First-principles data

A neutral Li interstitial in InGa5Al2N8 in I-4m2 (32-atom cell, from the pure elements) was studied in DFT-PBEsol, where its formation energy equals 1.7 eV.
Within DFT-r2SCAN, a neutral O interstitial defect in ordered TaW0.5Mo0.5S4 in Pmm2 (24-atom supercell, elemental reference states) (remark: doubtful: it includes the strain energy of another functional's geometry) is found to have a formation energy of -0.5 eV.
A neutral P monovacancy (next to 4 Al) in ordered In0.5Al0.5P in P-4m2 (32-atom supercell, elemental reference states) was studied in DFT-r2SCAN, where its formation energy equals 4.7 eV.
Within DFT-PBE, a neutral P monovacancy in ordered In0.5Ga0.5P0.5Sb0.5 in P2221 (32-atom supercell, elemental reference states) (remark: doubtful) is found to have a formation energy of 1.9 eV.
Within PBE+D3(BJ), a neutral Se-on-S antisite in HfSSe in P3m1 (under +1.5% of biaxial strain in the (0001) plane, 27-atom cell, from the pure elements) is found to have a formation energy of 0.5 eV.
A neutral Se monovacancy in ordered PbS0.5Se0.5 in R-3m (28-atom supercell, elemental reference states) was studied in DFT-r2SCAN (remark: doubtful: it includes the strain energy of another functional's geometry), where its formation energy equals 2.7 eV.
Within DFT-r2SCAN, a neutral B monovacancy in lutetium nickel borocarbide (LuNi2B2C) in I4/mmm (30-atom supercell, elemental reference states) (remark: doubtful: it includes the strain energy of another functional's geometry) is found to have a formation energy of 1.7 eV.
A neutral Al vacancy (4-fold site) in CaInAl2As in P3m1 (30-atom cell, from the pure elements) was studied in DFT-PBE, where its formation energy equals -0.2 eV.